Computed values

Ir4Pt4CuNi5 (space group P-1); DFT-PBEsol; density of states N(E) averaged over approximately EF ± 0.4 eV: 1.433 states/eV per atom; spin polarisation in the vicinity of the Fermi level: -1.56 %; largest atomic spin magnetic moment: 0.066 Bohr magnetons; excess enthalpy over a mechanical mixture of C2/m Ir2Pt2Cu3 and C2/m Ir2Pt2Ni3: -5.536 meV/atom
(10-10) LiRhS2 surface (space group P-3m1), 12.4 Å film; TASK; IP: 5.45 eV
CaHf3N4 (space group P6_3/mmc), neutral V_Ca, 48-atom cell; DFT-HSE06; density of states N(E) averaged over approximately EF ± 0.4 eV: 0.169 states/eV per atom
Cu8Sb, (110) slab, about 11 Å thick, with Mn for the outermost Cu; HISS; work function Φ: 4.24 eV
TaAt4 (space group C2/m); PET-MAD-S 1.6+D3(BJ) (machine-learned potential); bulk modulus B0: 13 GPa
SrPd4In (space group F-43m), Au_Pd, 1 in 16; DFT-r2SCAN; unit-cell edge length a: 7.702 Å; ⟨d⟩ from the doped site to its 6 NNs: 2.743 Å; change in average atomic volume: 1.105 %
In3NP2 (space group P3m1), neutral V_N, under +0.8% of biaxial strain in the (0001) plane ({111} on the underlying cubic axes), 24-atom cell, from the pure elements; SevenNet-0 (machine-learned potential); energy of formation: -0.42 eV
Li4Tl2ICl5 (space group I-42m); DFT-r2SCAN; heat of formation: -1.65 eV/atom
YSc2Cu (space group Cmcm), neutral Sc-on-Y antisite, 32-atom cell, from the pure elements; DFT-PBEsol; energy of formation: 0.18 eV
Hg2Zn2S3Te (space group Pm), Br_Te (next to 3 Hg and 1 Zn), 1 in 4; r²SCAN+D4; substitution energy: -0.52 eV
TaVAl6 (space group P4/mmm), Hf_Ta, 1 in 4; PET-OMAD-S (machine-learned potential); substitution energy: -0.20 eV
ZnIn2S4 (space group P-42m); DFT-PBEsol; bulk modulus B0: 43 GPa
Mg2GaGe (space group P2_1/m); AM05 (remark: doubtful: it includes the strain energy of another functional's geometry); heat of formation: -0.15 eV/atom
Ag9Al2Sn (space group P4/mmm); r²SCAN+SOC; density of states N(E) averaged over approximately EF ± 0.4 eV: 0.282 states/eV per atom
Y2SSeH2 (space group P-3m1); DFT-HSE06; unit-cell edge length a: 3.793 Å; unit-cell parameter c: 7.598 Å; density: 5.102 g/cm3; ⟨dNN⟩: 2.424 Å; minimum atomic pair distance r_min: 2.190 Å
InAl5As6 (space group R3), neutral V_As (site 4 of 4), 24-atom cell, from the pure elements; MS1 (remark: doubtful: it includes the strain energy of another functional's geometry); energy of formation: 3.80 eV
Co2Pd2Ni (space group R3m), (11-20) surface, 3.9 Å film; DFT-PBEsol; computed band gap: 0.00 eV
HfSeTe (space group Cm), freestanding sheet, 1 layer; r²SCAN+D3(BJ); cleaving energy: 0.32 J/m^2
(110) Ti2MoCu surface (space group P4/mmm), 8.9 Å film; DFT-PBEsol; work function Φ: 4.52 eV
AlBNP (space group P3m1), (11-20) surface, 6.3 Å film; DFT-PBEsol; electron affinity (EA): 3.49 eV
RuN2 (space group Pnnm); DFT-r2SCAN; cell volume per atom: 9.0 Å³/atom
CaAg4Bi (space group F-43m); DFT-HSE06; computed band gap: 0.00 eV
V2W3CN4 (space group P3m1); DFT-r2SCAN; unit-cell edge length a: 2.837 Å; unit-cell parameter c: 13.82 Å
K2PbZrSe4 (space group P2/m), neutral K_Zr, 32-atom cell, from the pure elements; DFT-PBEsol; energy of formation: 3.30 eV